DFT results

RPBE ΔSCF on r2SCAN+rVV10 geometries predicts that a Hf atom (bonded to 3 N and 5 C) of intact adsorbed HfCp(NMe2)3 on bare (111)-oriented palladium surface (adsorbed at an areal density of 0.95/nm²) (remark: its lab check passed, but had no case like this; its calibration, in a metal, may not carry over; less sure for a transition metal in a compound) has a Hf 4f7/2 binding energy (referenced to the Fermi level, calibrated to one measured line) of 15.88 eV.

r2SCAN ΔSCF predicts that a Zn atom (with a share of the trapped electrons; neighbours O at 2.09, 2.10 and 2.12 Å; nearest metal Zn at 2.61 Å; 1.65 Å from the defect) at an O vacancy holding one H (charge -1; as H on metal; the missing O was bonded to 4 Zn; nearest metals Zn at 1.6 Å, Zn at 1.6 Å, Zn at 1.8 Å, Zn at 2.1 Å and Zn at 3.3 Å) in amorphous In-Zn oxide (In:Zn = 1:2) (remark: not checked against measurements; a learned potential made the glass; it may ionize in a larger cell; metals trap two of the electrons, and in HSE06 such forms are almost never as stable as charge +1; without the cell's charged background, about 0.2 eV higher per unit of positive charge) has a Zn 2p chemical shift in binding energy, referenced to the average of all Zn sites in the defect-free film of 0.17 eV.

r2SCAN-D4//ωB97X-D3(BJ) predicts that the gas-phase reaction SiCl2(CH3)(N(CH3)2) + HCl → SiCl3N(CH3)2 + CH4 (remark: the same calculation in ωB97M-V missed its lab check on activation energies) has a Δ‡H at 298 K (singlet PES, referenced to separated reactants) of 170.8 kJ/mol.

PBEsol on HSE06 geometries predicts that the Os(Ga) defect in monoclinic Ga2O3 (charge +1, spin 1, on the Ga site with 6 O at a mean 2.00 Å, about Cs symmetry, nucleus: O with 2 Ga at 1.86 to 1.97 Å and 1 Os at 1.99 Å, 1.99 Å from the atom with the most spin, mean of 2 alike) has an isotropic hyperfine parameter a for ¹⁷O of -3.87 MHz, an axial component of the ¹⁷O hyperfine tensor, (A∥ − A_iso)/2 of -7.80 MHz, an eQV_zz/h at the ¹⁷O nucleus of 4.43 MHz and a Voronoi spin population of the atom of 0.102 electrons.